The reaction [C2H3O2]* + Hf(OiPr)4 → OiPr* + [C2H3O2]Hf(OiPr)3* (Hf(OiPr)4 = tetraisopropoxohafnium) at a full inhibitor layer of acetic acid (bound by AcOH → C2H3O2* + ½ H2; 6.7 per nm²) on bare Cu(111) (1.48 nm² cell) was studied in r2SCAN+rVV10, where its reacting Hf-O distance at the transition state (shorter of two) equals 2.06 Å, its reacting Hf-O distance at the transition state (longer of two) equals 3.08 Å and its reacting O-Cu distance at the transition state equals 1.98 Å.